{"formula": "slab model of the tetragonal Hf0.5Zr0.5O2 (001) surface (P42/nmc, free-standing, 6 cation layers)", "case": "1 peroxo-type O adatom(s) per 26 Å² surface cell on each side, layer-by-layer Hf/Zr ordering, indices of the 3.6 × 3.6 × 5.2 Å bulk cell", "xc": "r²SCAN on r²SCAN+rVV10 geometries", "remark": "not checked against measurements", "surface energy (mean of both faces, relative to the crystal and free O2 at 0 K) [J/m²]": 1.47, "energy relative to the bulk monoclinic (P21/c) phase and free O2 at 0 K [meV per cation]": 504.4, "energy of the crystal that it was cut from relative to the bulk monoclinic (P21/c) phase [meV per cation]": 113.7, "energy change from the bare film (per O added as a peroxide, taking up O2, negative if favorable) [eV]": 0.062, "magnitude of the difference between its faces' vacuum levels [eV]": 0.00}
{"formula": "dinickel silicide (101) surface", "sg": "Pnma", "case": "outer planes as cut: Si/Si/Ni/Ni at depths of 0.0/0.8/1.1/1.4 Å, axes: 5.0 × 3.7 × 7.0 Å", "xc": "r²SCAN+rVV10//rev-vdW-DF2", "remark": "not checked against measurements", "surface energy (at mid-range chemical potentials) [J/m²]": 2.43}
{"formula": "a free-standing (101) film of 4 cation layers cut from polar orthorhombic (Pca21) HfO2", "case": "polar axis c, 1×2 cell, with 1 × (O²⁻ added on the positive face and O²⁻ taken off on the negative face) per 73 Å² cell", "xc": "HSE06 on r²SCAN+rVV10 geometries", "remark": "not checked against measurements; it may have no barrier to the lower form; only metastable", "surface energy (mean of both faces) [J/m²]": 1.72, "energy relative to the bulk monoclinic (P21/c) phase [meV per cation]": 1048.6, "energy change from the bare film (per pair of charges put on the faces, negative if favorable) [eV]": -0.603, "vacuum level at the polarization's positive face minus that at its negative face [eV]": -0.03, "change in ionisation energy from the bare film (from the bulk band edge, mean of both faces) [eV]": 0.55}
{"formula": "free-standing (011) slab of polar orthorhombic (Pca21) ZrO2 with 12 cation layers", "case": "polarization along c, 1 OH⁻ adsorbed on the positive surface and 1 H⁺ on the negative surface per 38 Å² cell", "xc": "PBEsol on r²SCAN+rVV10 geometries", "remark": "not checked against measurements", "surface energy (mean of both faces, relative to the crystal and free H2O at 0 K) [J/m²]": 1.05, "energy relative to the bulk monoclinic (P21/c) phase and free H2O at 0 K [meV per cation]": 259.3, "energy of the crystal that it was cut from relative to the bulk monoclinic (P21/c) phase [meV per cation]": 52.3}
{"formula": "free-standing SnO2 in the rutile structure (P42/mnm, (101) slab, thickness = 6 cation layers)", "case": "NH3 uptake: 1 per 27 Å² per face", "xc": "r²SCAN+rVV10", "remark": "not checked against measurements", "surface energy (mean of both faces, relative to the crystal and free NH3 at 0 K) [J/m²]": 0.83, "energy relative to the bulk rutile (P42/mnm) phase and free NH3 at 0 K [meV per cation]": 235.0, "energy change from the bare film (per NH3 taken up, negative if favorable) [eV]": -1.868}
{"formula": "β-Ga2O3(001) slab in vacuum (6 cation layers, bulk space group C2/m)", "case": "indexing cell 12.2 × 3.0 × 5.8 Å, surface cell 2×1, H2O coverage per face: 4 per 37 Å²", "xc": "LDA on r²SCAN+rVV10 geometries", "remark": "the same calculation in r2SCAN+rVV10 missed its lab check", "surface energy (mean of both faces, relative to the crystal and free H2O at 0 K) [J/m²]": -1.32, "energy change from the bare film (per H2O taken up, negative if favorable) [eV]": -1.753}
{"formula": "elemental rhodium (111) surface", "sg": "Fm-3m", "case": "non-reconstructed", "xc": "RPBE on rescaled PBEsol geometries", "remark": "not checked against measurements", "surface energy [J/m²]": 1.82}
{"formula": "vanadium trialuminide (103) surface", "sg": "I4/mmm", "case": "outer planes as cut: Al/Al/Al/V at depths of 0.0/0.6/1.1/1.7 Å, axes: 3.8 × 3.8 × 8.3 Å", "xc": "rev-vdW-DF2", "remark": "not checked against measurements", "surface energy (at mid-range chemical potentials) [J/m²]": 1.74, "surface energy (Al-poor limit) [J/m²]": 1.90, "surface energy (Al-rich limit) [J/m²]": 1.58}
{"formula": "scandium monosilicide (111) surface", "sg": "Cmcm", "case": "outer planes as cut: Sc/Sc/Si/Si at depths of 0.0/0.6/0.7/2.5 Å, axes: 4.0 × 9.9 × 3.7 Å", "xc": "rev-vdW-DF2", "remark": "not checked against measurements", "surface energy (at mid-range chemical potentials) [J/m²]": 2.23, "surface energy (Si-poor limit) [J/m²]": 1.91, "surface energy (Si-rich limit) [J/m²]": 2.55}
{"formula": "nickel monosilicide (101) surface", "sg": "Pnma", "case": "outer planes as cut: Ni/Ni/Ni/Ni at depths of 0.0/0.1/1.4/1.5 Å, axes: 5.2 × 3.4 × 5.6 Å", "xc": "RPBE//rev-vdW-DF2", "remark": "not checked against measurements", "surface energy (at mid-range chemical potentials) [J/m²]": 3.03}
{"formula": "zirconium disilicide (010) surface", "sg": "Cmcm", "case": "outer planes as cut: Si/Si/Zr/Si2 at depths of 0.0/1.6/2.3/4.5 Å, axes: 3.7 × 14.8 × 3.7 Å", "xc": "RPBE//rev-vdW-DF2", "remark": "not checked against measurements", "surface energy (at mid-range chemical potentials) [J/m²]": 1.73}
{"formula": "Rh2Si", "sg": "Pnma", "case": "(101) surface, outer planes as cut: Si/Si/Rh/Rh at depths of 0.0/1.0/1.3/1.5 Å, axes: 5.5 × 3.9 × 7.4 Å", "xc": "rev-vdW-DF2", "remark": "not checked against measurements", "surface energy (at mid-range chemical potentials) [J/m²]": 2.31, "surface energy (Si-poor limit) [J/m²]": 2.52, "surface energy (Si-rich limit) [J/m²]": 2.10}
{"formula": "wolfram", "sg": "Im-3m", "case": "(6 5 -1) surface, miscut from (110), without reconstruction", "xc": "RPBE on rescaled PBEsol geometries", "remark": "not checked against measurements", "surface energy [J/m²]": 3.26}
{"formula": "nickel monoaluminide (301) surface", "sg": "Pm-3m", "case": "off-axis (100) (Al termination), non-reconstructed, step termination of second-lowest PBEsol energy at midpoint μ, min. coordination 6 at Al, aluminum surplus of 0.5 atoms/period after accounting for bulk and terraces", "xc": "RPBE on rescaled PBEsol geometries", "remark": "not checked against measurements; may include a rearrangement that the flat terrace's cell can't make", "surface energy (chemical potentials midway between the pure elements' limits) [J/m²]": 2.09}
{"formula": "a free-standing (112) film of 6 cation layers cut from anatase (I41/amd) TiO2", "case": "with 3 H2O taken up on each face per 29 Å² cell", "xc": "one-shot HSE06 on r²SCAN+rVV10 orbitals and geometries", "remark": "the same calculation in r2SCAN+rVV10 missed its lab check", "surface energy (mean of both faces, relative to the crystal and free H2O at 0 K) [J/m²]": -0.46, "energy change from the bare film (per H2O taken up, negative if favorable) [eV]": -0.800}
{"formula": "ruthenium monoaluminide", "sg": "Pm-3m", "case": "(5 -1 1) surface, unreconstructed, vicinal to Al-ended (100), second lowest-energy edge termination in PBEsol at midway chemical potentials, whose least coordinated atom is Al with 4 neighbours, with 1 more Al atom per period than the crystal and its terraces would have", "xc": "DFT (PBEsol)", "remark": "not checked against measurements", "surface energy (chemical potentials midway between the pure elements' limits) [J/m²]": 1.98}
{"formula": "CuAl", "sg": "C2/m", "case": "(100) surface, outer planes as cut: AlCu/Cu/Al/Al at depths of 0.0/1.1/1.2/1.5 Å, axes: 12.1 × 4.1 × 6.9 Å", "xc": "r²SCAN+rVV10//rev-vdW-DF2", "remark": "not checked against measurements", "surface energy [J/m²]": 2.24}
{"formula": "Ta", "sg": "Im-3m", "case": "(110) surface, unreconstructed", "xc": "RPBE on rescaled PBEsol geometries", "remark": "not checked against measurements", "surface energy [J/m²]": 2.22, "experiment": "Ta (Im-3m): mean surface energy = 2.5 J/m² (solid at melting point)"}
{"formula": "platinum monosilicide (001) surface", "sg": "Pnma", "case": "outer planes as cut: Si/Pt/Pt/Si at depths of 0.0/0.7/1.3/2.0 Å, axes: 5.7 × 3.6 × 6.0 Å", "xc": "RPBE//rev-vdW-DF2", "remark": "not checked against measurements", "surface energy [J/m²]": 1.26}
{"formula": "titanium(III) nitride (113) surface", "sg": "Fm-3m", "case": "N-terminated (111) vicinal, no reconstruction, lowest-energy step termination at mid-range μ in PBEsol, lowest CN = 3 (N), N step excess of −0.33 atoms per period over bulk and terrace contributions", "xc": "DFT (PBEsol)", "remark": "not checked against measurements", "surface energy (chemical potentials midway between the pure elements' limits) [J/m²]": 2.64}
{"formula": "free-standing rs-MgO(100) (bulk space group Fm-3m, thickness of 8 cation layers)", "case": "cell: 2×2, cell area: 35 Å², NH3 uptake: 2 per face per cell", "xc": "LDA on r²SCAN+rVV10 geometries", "remark": "not checked against measurements", "surface energy (mean of both faces, relative to the crystal and free NH3 at 0 K) [J/m²]": 0.52, "energy relative to the bulk rock salt (Fm-3m) phase and free NH3 at 0 K [meV per cation]": 70.4, "energy change from the bare film (per NH3 taken up, negative if favorable) [eV]": -0.743}
{"formula": "free-standing rs-AlN(110) (bulk space group Fm-3m, thickness of 10 cation layers)", "case": "before adsorption", "xc": "HSE06 on r²SCAN+rVV10 geometries", "remark": "not checked against measurements", "surface energy (mean of both faces) [J/m²]": 3.52, "energy relative to the bulk wurtzite (P63mc) phase [meV per cation]": 817.9, "energy of the crystal that it was cut from relative to the bulk wurtzite (P63mc) phase [meV per cation]": 313.3, "magnitude of the difference between its faces' vacuum levels [eV]": 0.01}
{"formula": "MoSi2", "case": "(5 4 -3) surface, C11b structure, unreconstructed, vicinal to (110)", "xc": "LDA on rescaled PBEsol geometries", "remark": "not checked against measurements", "surface energy [J/m²]": 2.68}
{"formula": "cobalt disilicide (375) surface", "case": "structure: fluorite (C1), reconstruction: none, vicinal to: (111), terrace termination: full Si-Co-Si layer, edge termination: second lowest in PBEsol energy at mid-range μ, least coordinated atom: Si (CN 5), composition: stoichiometric", "xc": "DFT (PBEsol)", "remark": "not checked against measurements", "surface energy [J/m²]": 2.12}
{"formula": "niobium disilicide (10-10) surface", "sg": "P6422", "case": "outer planes as cut: Si2/Si/Nb2/Si at depths of 0.0/0.7/1.4/2.2 Å", "xc": "r²SCAN+rVV10//rev-vdW-DF2", "remark": "not checked against measurements", "surface energy (at mid-range chemical potentials) [J/m²]": 2.28}
{"formula": "WSi2", "case": "(2 1 -1) surface, C11b structure, unreconstructed, vicinal to (110), lowest-energy edge termination in PBEsol at midway chemical potentials, whose least coordinated atom is Si with 5 neighbours, stoichiometric", "xc": "LDA on rescaled PBEsol geometries", "remark": "not checked against measurements", "surface energy [J/m²]": 2.69}